Computed values

Calculations on rhodium orthovanadate (RhVO4) (space group P-421m, no. 113) with r2SCAN+rVV10 yield a net moment of 0.00 μB/atom.
With optB86b-vdW, we obtain for pyrite-type ruthenium ditelluride a net moment of 0.00 μB/atom.
Calculations on strontium metavanadate (SrV2O6) (space group I4/mmm, no. 139) with r2SCAN+rVV10 yield a net moment of 0.00 μB/atom.
Calculations on CsMoBr3 (space group I4/mcm, no. 140) with r2SCAN+U+rVV10 (remark: the magnetic order is undecided) yield a net moment of 0.80 μB/atom.